r2SCAN meta-GGA run on Ir (Fm-3m, cubic), pulled along [100] under a steady isostatic pressure of 4 GPa, otherwise free to deform, stress and strain zeroed after pressurization (remark: past the first instability in r2SCAN) finished: length of the most stretched Ir–Ir bond at 27.5% tensile strain = 3.039 Å, length of the most stretched Ir–Ir bond at 30% tensile strain = 3.073 Å, length of the most stretched Ir–Ir bond at 32.5% tensile strain = 3.108 Å